First-principles data

Task: estimate the SevenNet-0 (machine-learned potential) result for the calcium palladium oxide CaPdO3 [P63/mmc] (remark: without LO-TO splitting).
Answer: top optical phonon 651 cm-1

Q: What does PET-OMAD-S (machine-learned potential) give for Nb3CAs [Cmcm] (remark: without LO-TO splitting)?
A: The top optical phonon is 691 cm-1.